We ran DFT (PBE) on rhombohedral Ba2LaTaO6 (R-3) (uniaxial [0001] strain of -2.25%, laterally clamped) and found that its mean distance to the nearest neighbour is 2.194 Å, its shortest distance from O to its first shell of neighbours is 2.013 Å and its longest distance from O to its first shell of neighbours is 2.013 Å. We ran DFT (PBE) on Y3LuO6 (R3) (+3.6% biaxial strain in the (0001) plane, other dimensions held) and found that its mean distance to the nearest neighbour is 2.295 Å, its shortest distance from Y to its first shell of neighbours is 2.301 Å and its longest distance from Y to its first shell of neighbours is 2.401 Å.